Calculated properties

Crystal, Symmetry, Case, Theory, Remark, Result
orthorhombic ISeY, #59, -, DD-r2SCANH with spin-orbit coupling, -, "bandgap difference (lowest direct − fundamental, DD-r2SCANH) 0.02 eV"
ScTaC2, R-3m, -, "phonons alone in r2SCAN, at 300 K", -, r2SCAN electron mean free path at room temperature 15.7 nm
orthorhombic Bi2Fr2Sn, #66, -, r2SCAN+rVV10, -, computed Kane energy at the minimum direct band gap 0.18 eV; computed optical absorption edge minus bandgap 0.36 eV
orthorhombic Rb3Se4Ta, #62, gap: HSE06, "the Bethe-Salpeter equation (on r2SCAN's bands, from HSE06's gap)", -, "optical gap (first bright exciton, based on the HSE06 fundamental gap) 2.33 eV"
hexagonal B3BaC3, #189, -, r2SCAN, -, magnetic moment 0.00 μB per atom
tetragonal Au2BaSb2, #139, -, r2SCAN, -, mean interband contribution to Im ε between 800 and 2500 nm 16.5; average C_abs/V of a small sphere in water (λ = 700–1350 nm) 5.6 μm² per μm³; average C_abs/V of a small sphere in water (λ = 400–700 nm) 22.2 μm² per μm³
CuSe2, R-3m, -, "phonons alone in PBEsol, at 300 K", -, electron mean free path at room temperature 5.6 nm
orthorhombic Ag2AsCuS4, #31, -, r2SCAN, -, computed energy gap 0.49 eV
orthorhombic Al2Ge2La3, #71, -, r2SCAN, -, density 5.57 g/cm3; energy relative to the most stable decomposition products -3 meV atom⁻¹; cohesion energy 4.63 eV/atom; density of states at the Fermi energy 0.40 per eV per atom
cubic BaIrSb, #198, -, linear response in PBEsol, -, total EPC strength 0.22
trigonal InLa3Mg2, #164, -, r2SCAN with the coupling to phonons, -, r2SCAN Sommerfeld coefficient 25.03 mJ/(mol K²)
hexagonal ordered Hg0.25Zn0.75, #194, -, r2SCAN, -, "minimum plasma frequency over all directions 7.98 eV; plasma frequency maximized over polarization directions 8.40 eV; rms electron velocity at the Fermi level 14.72 10⁵ m/s; bulk resistivity times mean free path, ρ0λ 11.1 10⁻¹⁶ Ω m²; ρλ along the best axis 10.6 10⁻¹⁶ Ω m²; ρλ along the worst axis 12.2 10⁻¹⁶ Ω m²"
monoclinic NaSH·H2O, #9, -, HSE06, -, computed energy gap 4.74 eV
rhombohedral CaCu4P2, #166, -, r2SCAN+rVV10, -, heat of formation -0.48 eV/atom
monoclinic AsCs2GeSb, #12, -, r2SCAN+rVV10, -, heat of formation -0.51 eV/atom
OsRhIr2Al4, P4/mmm, -, PBE, -, density 11.94 g/cm3; energy relative to the most stable decomposition products -25 meV atom⁻¹; cohesion energy 6.19 eV/atom; density of states at the Fermi energy 0.19 per eV per atom
wolframite-type MgWO4, P2/c, -, r2SCAN, -, high-frequency dielectric constant ε∞ 4.10; frequency of the lowest-lying optic mode at the zone centre 98 cm^-1; frequency of the highest optical mode at the Γ point (LO–TO splitting included) 923 cm^-1; average polar-mode frequency ⟨ω⟩ 303 cm^-1
orthorhombic AlHg2PSe2, #44, -, DD-r2SCANH with spin-orbit coupling, -, "bandgap difference (lowest direct − fundamental, DD-r2SCANH) 0.00 eV"
Cs2PO3, C2/m, -, r2SCAN, without LO-TO splitting, highest optical phonon frequency at Γ 1038 cm^-1
KNi3Bi4As, P6/mmm, -, r2SCAN, -, largest site-resolved magnetic moment 0.11 μB; magnetization 0.02 T; absolute spin polarisation at the Fermi level 9 %; energy by which FM order is favored over the best competing order 2.4 meV per magnetic atom
tetragonal Nd2O5S2Ti2, #139, -, HSE06, -, high-frequency dielectric constant ε∞ 5.64; frequency of the lowest-lying optic mode at the zone centre 63 cm^-1; frequency of the highest optical mode at the Γ point (LO–TO splitting included) 1055 cm^-1; largest principal Born effective charge of Ti 7.18 e; maximum principal refractive index n_max 2.38
cubic CeCs2F6, #225, -, PBEsol, -, density 4.18 g/cm3
alpha-TeO2, P41212, -, "a calculation of effective masses (r2SCAN on HSE06's structure, without spin-orbit coupling)", -, minimum eigenvalue of the hole effective-mass tensor 2.098 m₀; highest hole effective mass in any crystal direction 3.405 m₀; energy separation between the highest and second-highest valence bands at the VBM k-point 0.69 eV
monoclinic ordered Li2GeI3.5Br0.5, #6, -, r2SCAN, -, volume 31.3 Å³ per atom
LiInP2O7, P21, -, HSE06, -, computed minimum direct energy gap 6.29 eV
rhombohedral CaCl3Ga, #161, -, "r2SCAN, static, by perturbation theory", -, static powder d_eff 0.50 pm/V; maximum static SHG coefficient for parallel polarizations 0.75 pm/V
monoclinic BiSbSr, #11, -, linear response in PBEsol, -, total EPC strength 0.54
Pb2Sm2O7, Fd-3m, temperature: 300, r2SCAN, -, "LTC in the direction of easiest heat flow at room temperature from the phonon Boltzmann equation at the r2SCAN level 5.69 W m⁻¹ K⁻¹; isotopically pure average lattice thermal conductivity at room temperature (r2SCAN, BTE) 5.72 W m⁻¹ K⁻¹; four-phonon scattering rate of heat-carrying phonons normalized to their total rate at room temperature (Boltzmann equation, r2SCAN functional) 7 %; phonon mean free path at 50% cumulative lattice thermal conductivity at room temperature (BTE, r2SCAN) 67.3 nm; r2SCAN phonon thermal conductivity in the a direction at room temperature from Boltzmann transport theory 5.69 W m⁻¹ K⁻¹; κL along b at room temperature (r2SCAN, phonon BTE) 5.69 W m⁻¹ K⁻¹"
rhombohedral ordered CaZr0.25Ti0.75O3, #146, -, r2SCAN, -, heat of formation -3.46 eV/atom
tetragonal BrPdSe, #131, -, r2SCAN+rVV10, -, maximum plasma frequency 7.38 eV; ratio of the largest to the intermediate principal plasma frequency 5.9
tetragonal Be3Te4Zn, #121, -, r2SCAN, -, static εr 8.9
K2NiF4-type Ca2GeO4, I4/mmm, -, "r2SCAN, averaged at 300 K", -, direction-averaged hole mass 1.424 m₀